ωB97M-V/SMD//B3LYP-D4 with no outer waters predicts that [BF<sub>4</sub>]− in water (four-coordinate tetrahedral, total spin 0) has an intrinsic atomic orbital charge on B of 1.15 e and a mean intrinsic atomic orbital charge per F ligand of -0.54 e.